When gaseous CrO2Et2⁺ (doublet, rearranged, cation of: diethyldioxochromium) is calculated with ωB97X-D3(BJ), the closest Cr-O distance is 1.540 Å and the closest Cr-C distance is 2.272 Å.